DFT results

According to r²SCAN, a random alloy of Ru0.5Co0.5 (P63/mmc) has an E_form of 0.17 eV/atom.
According to DD-RSH-CAM, a Li substitutional on Cd (Li_Cd) in CdGaON (Pca21, No. 29) has a (0/-) thermodynamic transition level above the valence band edge of 1.44 eV and a (0/-) thermodynamic transition level below the conduction band edge of 0.64 eV.
According to r2SCAN with HSE06 band edges, a F substitutional on O (F_O) in Y4Si2O7S3 (I41/amd, No. 141) (Wyckoff position 16h (0, 0.02, 0.17), at the chemical potential limit most favourable to the defect) has a defect formation energy at mid-gap of 0.58 eV.
At the r²SCAN level, the (11-20) facet of HfTiP (P-62m, No. 189) (outermost layer Hf, subsurface 3 P and, on the other side, outermost layer 2 Hf, subsurface Ti) shows an average surface energy of the two slab faces of 2.20 J m-2 and a mean direction-averaged surface stress (tensile positive) of 2.0 N/m.
According to r²SCAN, the (0 0 1) facet of NaPrTiO4 (P4/nmm, No. 129) (outermost layer Na, subsurface O) (remark: 4f levels left out) has a mean of the two principal surface stresses (tension positive) of 0.5 N/m.
At the r²SCAN level, the (1 0 0) facet of L10 VIr (P4/mmm, No. 123) (outermost layer Ir, subsurface V) shows a work function φ of 4.52 eV.
At the r2SCAN with HSE06 band edges level, a S substitutional on O (S_O) in dithorium oxide phosphate (Cmce, No. 64) (8f lattice site located at 0, 0.05, 0.62) (remark: further charges may be stable) shows a no. of unpaired electrons for defect charge +3 of 1, a no. of unpaired electrons for defect charge +2 of 0.00, a no. of unpaired electrons for defect charge 0 of 0.00 and a no. of unpaired electrons for defect charge -2 of 0.00.
At the r²SCAN level, the (1 0 0) facet of ZrIn (P4/mmm, No. 123) (outermost layer In, subsurface Zr) shows a work function φ of 4.17 eV.